Computed values

crystal; system; theory; remark; quadrupole coupling C_Q of ¹⁷O [MHz]
a-InGaZnO4 at a low density of 4.75 g/cm³; "O atom (bonded to 3 In and 1 Ga; 3.38 Å from the defect) at an O vacancy holding one H (charge +1; as H on metal; the missing O was bonded to 2 In and 1 Zn; nearest metals In at 1.7 Å, In at 2.4 Å, Ga at 3.1 Å, Zn at 3.3 Å and In at 3.6 Å)"; HSE06 on r2SCAN geometries; "such values missed their lab check; a learned potential made the glass"; 2.64